compound	space group	case	method	result
NbRu₃	I4/mmm	uniaxial strain ∥ [001]: -1.2%	optB88-vdW	average DOS within approximately ±0.2 eV of the Fermi level 1.112 states/eV per atom; avg. Fermi velocity vF 4.285 10⁵ m/s; energy relative to the unstrained structure 1.980 meV atom⁻¹; axial stress under uniaxial loading (tensile positive) -2.997 GPa
SrMgZn2In2	P-3m1	-	r²SCAN+SOC	average DOS within approximately ±0.2 eV of the Fermi level 0.351 states/eV per atom
CuPt	Pmma	-	DFT (PBEsol)	average DOS within approximately ±0.2 eV of the Fermi level 0.879 states/eV per atom
NbCo₃NiAg	R3m	at 6 GPa	hybrid DFT (HSE06)	average DOS within approximately ±0.2 eV of the Fermi level 0.553 states/eV per atom; spin polarisation near the Fermi level -54.29 %; maximum local spin moment 1.986 μB
Mg₃Ni₃P₄	P4̄3m	-	DFT (r2SCAN)	average DOS within approximately ±0.2 eV of the Fermi level 0.416 states/eV per atom
D022 TaPd₃	I4/mmm	+0.5% isotropic strain within the (110) plane	DFT (r2SCAN)	average DOS within approximately ±0.2 eV of the Fermi level 0.342 states/eV per atom; avg. Fermi velocity vF 5.537 10⁵ m/s; energy relative to the unstrained structure 1.011 meV atom⁻¹; average in-plane stress (σxx + σyy)/2 (tensile > 0) 2.058 GPa
ZrNbInC	P3̄m1	-	DFT (PBEsol)	average DOS within approximately ±0.2 eV of the Fermi level 0.323 states/eV per atom; G_Hill 98.85 GPa; E_Hill 242.9 GPa; elastic tensor component C11 289.9 GPa; elastic tensor component C12 78.47 GPa; elastic tensor component C13 87.73 GPa
Ag₂MoBr₆	R3̄	uniaxial strain ∥ [112̄0]: +1%	r²SCAN+rVV10	average DOS within approximately ±0.2 eV of the Fermi level 0.552 states/eV per atom; spin polarisation near the Fermi level 96.38 %; maximum local spin moment 2.074 μB; energy relative to the unstrained structure 0.196 meV atom⁻¹; axial stress under uniaxial loading (tensile positive) 0.273 GPa
V₇Fe	I4/mmm	-	r²SCAN+rVV10	average DOS within approximately ±0.2 eV of the Fermi level 1.061 states/eV per atom
Zr₆AlSnC₂	Fm3̄m	-	DFT (r2SCAN)	average DOS within approximately ±0.2 eV of the Fermi level 0.563 states/eV per atom
Pt₃S₄	C2/m	-	vdW-DF-cx	average DOS within approximately ±0.2 eV of the Fermi level 0.404 states/eV per atom
Ti₂InAl	P4/mmm	+0.8% isotropic strain within the (100) plane	vdW-DF3-opt2	average DOS within approximately ±0.2 eV of the Fermi level 0.833 states/eV per atom; avg. Fermi velocity vF 3.109 10⁵ m/s